| crystal | symmetry | case | measured | theory | remark | result |
|---|---|---|---|---|---|---|
| Sc₃SnN₂ | P6₃/mmc, no. 194 | at 6 gigapascals | - | LDA | - | density of electronic states g(E) within roughly 0.4 eV on either side of the Fermi level 0.243 states/eV per atom |
| Pt₅Co₂SiGe₃ | P3m1, no. 156 | - | - | MACE-MPA-0 (machine-learned potential) | - | wavenumber of the lowest-lying optical phonon at the Brillouin zone centre (negative if imaginary) -30.13 1/cm |
| CdHgS2 | P21 | - | - | B3LYP | - | calculated E_g 1.53 eV |
| C₂N₂Se₃ | Pnma, no. 62 | - | - | SevenNet-l3i5+D3(BJ) (machine-learned potential) | - | B_0 13 GPa |
| CsPbI3 | Cmcm | +0.8% biaxial strain in the (001) plane | unstrained CsPbI3 (phase not stated): refractive index 2.46 (at 435 nm) | B3LYP | - | onset energy of strong light absorption (abs. coeff. 10/μm) 3.732 eV; reflectance R at λ = 589 nm 14.07 %; refractive index n (λ = 589 nm) 2.201; extinction coefficient κ (λ = 589 nm) 0.000; refractive index n (λ = 193 nm) 1.069; extinction coefficient κ (λ = 193 nm) 1.000 |
| Mg₂Hg₂S₃Se | R-3m, no. 166 | - | - | PET-OMat-S (machine-learned potential) | - | heat of formation -0.66 eV per atom |
| AgAlSe₂O₈ | C2/m, no. 12 | at 6 gigapascals | - | TPSS | doubtful | hole effective mass (harmonic mean over directions) 2.153 m_0 |
| silver oxide (Ag₂O) | R-3m, no. 166 | ε_biax = +1.2% in the (0001) plane | unstrained Ag2O (Pn-3m): density 7.2 g/cm³ | r2SCAN | - | unit-cell parameter a 3.184 Å; lattice constant c 29.55 Å; theoretical density 8.900 g/cm³; mean nearest-neighbour distance 2.310 Å; smallest first-neighbour distance of oxygen 2.290 Å; longest O bond length in the first coordination shell 2.350 Å |